At the PBEsol on HSE06 geometries level, the S–Mn complex ($\mathrm{S_{N}}$–$\mathrm{Mn_{Ga}}$) in wurtzite GaN (charge +1, spin 2, about Cs symmetry, nucleus: Ga with 4 N at 1.94 to 1.98 Å, 3.13 Å from the atom with the most spin, mean of 2 alike) (remark: the sign means little, as η is near 1) shows a quadrupole coupling eQVzz/h of ⁶⁹Ga of 8.22 MHz.
At the DD-PBE0 on HSE06 geometries level, the Ti–F complex ($\mathrm{Ti_{Ga}}$–$\mathrm{F_{O}}$) in beta-Ga$_{2}$O$_{3}$ (charge +1, spin 1/2, on the O site with 3 Ga at a mean 1.91 Å and the Ga site with 6 O at a mean 2.00 Å, about C1 symmetry, nucleus: Ga with 4 O at 1.83 to 1.88 Å, 3.45 Å from the atom with the most spin) shows a quadrupole coupling eQVzz/h of ⁶⁹Ga of 18.8 MHz and a net spin on the atom (in its Voronoi cell) of 0.002 electrons.